At the DFT (PBEsol) level, Mg2Sn3S4Se (Imm2, no. 44) shows a calculated band gap Eg of 0.0 eV.

At the r2SCAN+rVV10 level, Ti2PtS4Se2 (P-3m1, no. 164) shows a calculated band gap Eg of 0.0 eV.